{"compound": "transition structure for PtHI(PF3)3 formation from Pt(PF3)3 and HI by gas-phase oxidative addition", "system": "on the singlet potential energy surface", "method": "ωB97X-D3(BJ)", "bond-breaking I···H distance [Å]": 1.64, "Mayer bond order of the breaking I–H bond": 0.89, "interatomic distance R(Pt-I) of the incipient bond [Å]": 2.95, "Pt–I Mayer bond order (forming bond)": 0.28, "interatomic distance R(Pt-H) of the incipient bond [Å]": 2.31, "Pt–H Mayer bond order (forming bond)": 0.06}